- pristine Ru(0001), reaction [C8H20NSi]* + Hf(NMe2)4 → NMe2* + [C8H20NSi]Hf(NMe2)3* (Hf(NMe2)4 = tetrakis(dimethylamido)hafnium) at a full inhibitor layer of butyl(dimethylamino)dimethylsilane (bound by SiMe2(nBu)(NMe2) → SiC8H20N* + ½ H2; 1.9 per nm²), less one molecule per cell,, 1.57 nm² surface unit cell: optB88-vdW//r2SCAN+rVV10 (remark: not checked against measurements) reaction energy (from the separated reactants to the adsorbed products) -0.59 eV
- pristine W(110), reaction MoO2Cl2 → MoOCl2* + O* at a full inhibitor layer of butanethiol (bound by BuSH → C4H9S* + ½ H2; 6.1 per nm²), 1.48 nm² surface unit cell: optB88-vdW//r2SCAN+rVV10 (remark: not checked against measurements; the inhibitors move aside, over an unknown barrier) reaction energy (from the separated reactants to the adsorbed products) -2.68 eV
- amorphous MoO3 with 4.1 OH per nm² (a model of molybdenum's native oxide), carrying the product of Mo(MeCp)(CO)2(NO) → Mo(MeCp)(CO)(NO)* + CO, reaction Mo(MeCp)(CO)(NO)* + H2 → MoH(CO)(NO)* + MeCpH, cell footprint 1.46 nm², gas pressure set to 10 Pa: transition-state theory on optB88-vdW//r2SCAN+rVV10 (remark: not checked against measurements; its electronic state is in doubt; one patch of a glass that a learned potential made; the precursor's own reaction is doubtful) Arrhenius activation energy of desorption of the gaseous product (250 °C) 1.04 eV, log10 of the rate constant of desorption of the gaseous product in s⁻¹ (250 °C) 7.9
- amorphous HfO2 with 6.7 OH per nm², reaction O-H* + InMe3 → O-InMe2* + CH4 (InMe3 = trimethylindium) at a full inhibitor layer of (dimethylamino)trimethylsilane (bound by SiMe3(NMe2) + H* → SiC3H9* + C2H7N; 2.5 per nm²), 1.19 nm² cell: HSE06-D3(BJ)//r2SCAN+rVV10 (remark: not checked against measurements; one patch of a glass that a learned potential made) transition-state energy (relative to the separated reactants) -0.21 eV, activation barrier (from the adsorbed state) 0.61 eV, shift of the transition-state energy by the inhibitor (inhibited less uninhibited surface, each at its best site) 0.62 eV, reaction energy (from the separated reactants to the adsorbed products) -1.01 eV, reaction energy (from the separated reactants to the separated products) -1.82 eV